- CuZn(OH)₃Cl (P2₁/m): r²SCAN+rVV10 rms displacement at 298 K (O, a) 0.096 Å, rms displacement at 298 K (O, b) 0.097 Å, rms displacement at 298 K (O, c) 0.114 Å, rms displacement at 298 K (H, a) 0.185 Å, rms displacement at 298 K (H, b) 0.187 Å, rms displacement at 298 K (H, c) 0.132 Å
- LiLa4NiO8 (Cmmm): r²SCAN+U rms displacement at 298 K (Ni, a) 0.050 Å, rms displacement at 298 K (Ni, b) 0.081 Å, rms displacement at 298 K (Ni, c) 0.051 Å, rms displacement at 298 K (O, a) 0.096 Å, rms displacement at 298 K (O, b) 0.088 Å, rms displacement at 298 K (O, c) 0.100 Å
- Tl₄PbI₆ (Pbam): r²SCAN+rVV10 rms displacement at 298 K (Tl, a) 0.205 Å, rms displacement at 298 K (Tl, b) 0.189 Å, rms displacement at 298 K (Tl, c) 0.185 Å, rms displacement at 298 K (Pb, a) 0.146 Å, rms displacement at 298 K (Pb, b) 0.164 Å, rms displacement at 298 K (Pb, c) 0.147 Å
- natrolite (Na₂Al₂Si₃O₁₀·2H₂O): r²SCAN rms displacement at 298 K (O, a) 0.118 Å, rms displacement at 298 K (O, b) 0.116 Å, rms displacement at 298 K (O, c) 0.117 Å
- Sr(H2PO2)2 (C2/c): r²SCAN+rVV10 rms displacement at 298 K (P, a) 0.133 Å, rms displacement at 298 K (P, b) 0.116 Å, rms displacement at 298 K (P, c) 0.117 Å, rms displacement at 298 K (O, a) 0.166 Å, rms displacement at 298 K (O, b) 0.120 Å, rms displacement at 298 K (O, c) 0.120 Å
- CuScSe₂ (C2/m): r²SCAN rms displacement at 298 K (Cu, a) 0.111 Å, rms displacement at 298 K (Cu, b) 0.116 Å, rms displacement at 298 K (Cu, c) 0.119 Å, rms displacement at 298 K (Sc, a) 0.098 Å, rms displacement at 298 K (Sc, b) 0.090 Å, rms displacement at 298 K (Sc, c) 0.094 Å
- NiCo4VS8 (R3m): r²SCAN rms displacement at 298 K (S, c) 0.070 Å, rms displacement at 298 K (S, perpendicular to c) 0.069 Å
- CaLa₂VO₆ (P2₁/c): r²SCAN+U rms displacement at 298 K (Ca, a) 0.070 Å, rms displacement at 298 K (Ca, b) 0.072 Å, rms displacement at 298 K (Ca, c) 0.073 Å, rms displacement at 298 K (La, a) 0.077 Å, rms displacement at 298 K (La, b) 0.077 Å, rms displacement at 298 K (La, c) 0.079 Å
- ScPSe₂S₂ (P1̄): r²SCAN+rVV10 rms displacement at 298 K (Sc, a) 0.104 Å, rms displacement at 298 K (Sc, b) 0.110 Å, rms displacement at 298 K (Sc, c) 0.142 Å, rms displacement at 298 K (P, a) 0.102 Å, rms displacement at 298 K (P, b) 0.104 Å, rms displacement at 298 K (P, c) 0.136 Å
- layered LiRhO₂: r²SCAN rms displacement at 298 K (Li, c) 0.117 Å, rms displacement at 298 K (Li, perpendicular to c) 0.157 Å, rms displacement at 298 K (Rh, c) 0.069 Å, rms displacement at 298 K (Rh, perpendicular to c) 0.054 Å, rms displacement at 298 K (O, c) 0.081 Å, rms displacement at 298 K (O, perpendicular to c) 0.074 Å
- GdYV₂O₈ (I4̄m2): r²SCAN rms displacement at 298 K (O, c) 0.087 Å, rms displacement at 298 K (O, perpendicular to c) 0.101 Å
- Ca₂MgBi₂ (Cmc2₁): r²SCAN+rVV10 rms displacement at 298 K (Ca, a) 0.116 Å, rms displacement at 298 K (Ca, b) 0.131 Å, rms displacement at 298 K (Ca, c) 0.171 Å, rms displacement at 298 K (Mg, a) 0.110 Å, rms displacement at 298 K (Mg, b) 0.122 Å, rms displacement at 298 K (Mg, c) 0.139 Å
- KAs₄O₆Br (P6/mmm): r²SCAN+rVV10 rms displacement at 298 K (Br, c) 0.204 Å, rms displacement at 298 K (Br, perpendicular to c) 0.141 Å
- IrPTe (P2₁/c): r²SCAN rms displacement at 298 K (Te, a) 0.058 Å, rms displacement at 298 K (Te, b) 0.055 Å, rms displacement at 298 K (Te, c) 0.057 Å
- Tb2Co(SO4)2(TeO3)2 (P-1): r²SCAN+U rms displacement at 298 K (O, a) 0.114 Å, rms displacement at 298 K (O, b) 0.109 Å, rms displacement at 298 K (O, c) 0.105 Å
- SrYCuSe₂S (Cmcm): r²SCAN rms displacement at 298 K (Cu, a) 0.130 Å, rms displacement at 298 K (Cu, b) 0.116 Å, rms displacement at 298 K (Cu, c) 0.108 Å, rms displacement at 298 K (Se, a) 0.088 Å, rms displacement at 298 K (Se, b) 0.090 Å, rms displacement at 298 K (Se, c) 0.099 Å
- TlAlF₄ (C2/c): r²SCAN rms displacement at 298 K (Tl, a) 0.177 Å, rms displacement at 298 K (Tl, b) 0.148 Å, rms displacement at 298 K (Tl, c) 0.178 Å, rms displacement at 298 K (Al, a) 0.087 Å, rms displacement at 298 K (Al, b) 0.072 Å, rms displacement at 298 K (Al, c) 0.074 Å
- CaGe(PO₄)₂ (C2/c): r²SCAN rms displacement at 298 K (Ca, a) 0.086 Å, rms displacement at 298 K (Ca, b) 0.097 Å, rms displacement at 298 K (Ca, c) 0.096 Å, rms displacement at 298 K (Ge, a) 0.062 Å, rms displacement at 298 K (Ge, b) 0.058 Å, rms displacement at 298 K (Ge, c) 0.059 Å
- BaFe₂Al₉ (P6/mmm): r²SCAN rms displacement at 298 K (Ba, c) 0.082 Å, rms displacement at 298 K (Ba, perpendicular to c) 0.123 Å, rms displacement at 298 K (Fe, c) 0.070 Å, rms displacement at 298 K (Fe, perpendicular to c) 0.065 Å, rms displacement at 298 K (Al, c) 0.083 Å, rms displacement at 298 K (Al, perpendicular to c) 0.089 Å
- Y₂NiCoO₆ (P2₁/c): r²SCAN+U rms displacement at 298 K (Co, a) 0.054 Å, rms displacement at 298 K (Co, b) 0.054 Å, rms displacement at 298 K (Co, c) 0.053 Å, rms displacement at 298 K (O, a) 0.074 Å, rms displacement at 298 K (O, b) 0.073 Å, rms displacement at 298 K (O, c) 0.073 Å
- K₃Cu₃As₂ (R3̄m): r²SCAN rms displacement at 298 K (K, c) 0.170 Å, rms displacement at 298 K (K, perpendicular to c) 0.161 Å, rms displacement at 298 K (Cu, c) 0.136 Å, rms displacement at 298 K (Cu, perpendicular to c) 0.160 Å, rms displacement at 298 K (As, c) 0.121 Å, rms displacement at 298 K (As, perpendicular to c) 0.138 Å
- CdCl2 (R-3m): r²SCAN+rVV10 rms displacement at 298 K (Cd, c) 0.187 Å, rms displacement at 298 K (Cd, perpendicular to c) 0.115 Å, rms displacement at 298 K (Cl, c) 0.143 Å, rms displacement at 298 K (Cl, perpendicular to c) 0.132 Å
- Sr₂CuF₆ (Cmce): r²SCAN rms displacement at 298 K (Sr, a) 0.090 Å, rms displacement at 298 K (Sr, b) 0.085 Å, rms displacement at 298 K (Sr, c) 0.085 Å, rms displacement at 298 K (Cu, a) 0.081 Å, rms displacement at 298 K (Cu, b) 0.102 Å, rms displacement at 298 K (Cu, c) 0.102 Å
- MnInO3 (P63cm): r²SCAN+U rms displacement at 298 K (Mn, c) 0.056 Å, rms displacement at 298 K (Mn, perpendicular to c) 0.074 Å, rms displacement at 298 K (In, c) 0.081 Å, rms displacement at 298 K (In, perpendicular to c) 0.061 Å, rms displacement at 298 K (O, c) 0.077 Å, rms displacement at 298 K (O, perpendicular to c) 0.078 Å
- SrGeOS (Pbcm): r²SCAN rms displacement at 298 K (Sr, a) 0.111 Å, rms displacement at 298 K (Sr, b) 0.108 Å, rms displacement at 298 K (Sr, c) 0.084 Å, rms displacement at 298 K (Ge, a) 0.101 Å, rms displacement at 298 K (Ge, b) 0.101 Å, rms displacement at 298 K (Ge, c) 0.089 Å
- RbCuHfSe₂S (Cmcm): r²SCAN rms displacement at 298 K (Hf, a) 0.082 Å, rms displacement at 298 K (Hf, b) 0.103 Å, rms displacement at 298 K (Hf, c) 0.108 Å, rms displacement at 298 K (Se, a) 0.089 Å, rms displacement at 298 K (Se, b) 0.094 Å, rms displacement at 298 K (Se, c) 0.094 Å
- Ca₃IrN₃ (Cmcm): r²SCAN rms displacement at 298 K (N, a) 0.082 Å, rms displacement at 298 K (N, b) 0.089 Å, rms displacement at 298 K (N, c) 0.082 Å
- Sc₂CrIr₅B₂ (P4/mbm): r²SCAN rms displacement at 298 K (B, c) 0.064 Å, rms displacement at 298 K (B, perpendicular to c) 0.075 Å
- fluoro-tremolite Ca₂Mg₅Si₈O₂₂F₂: r²SCAN rms displacement at 298 K (F, a) 0.086 Å, rms displacement at 298 K (F, b) 0.084 Å, rms displacement at 298 K (F, c) 0.083 Å
- TaRhGe (Pnma): r²SCAN rms displacement at 298 K (Ta, a) 0.059 Å, rms displacement at 298 K (Ta, b) 0.071 Å, rms displacement at 298 K (Ta, c) 0.064 Å, rms displacement at 298 K (Rh, a) 0.060 Å, rms displacement at 298 K (Rh, b) 0.061 Å, rms displacement at 298 K (Rh, c) 0.062 Å
- Th₂N₂Se (P3̄m1): r²SCAN rms displacement at 298 K (Th, c) 0.059 Å, rms displacement at 298 K (Th, perpendicular to c) 0.061 Å, rms displacement at 298 K (N, c) 0.074 Å, rms displacement at 298 K (N, perpendicular to c) 0.078 Å, rms displacement at 298 K (Se, c) 0.072 Å, rms displacement at 298 K (Se, perpendicular to c) 0.081 Å
- SrCu₆P₂ (P4/mmm): r²SCAN rms displacement at 298 K (Sr, c) 0.106 Å, rms displacement at 298 K (Sr, perpendicular to c) 0.101 Å, rms displacement at 298 K (Cu, c) 0.112 Å, rms displacement at 298 K (Cu, perpendicular to c) 0.117 Å, rms displacement at 298 K (P, c) 0.112 Å, rms displacement at 298 K (P, perpendicular to c) 0.092 Å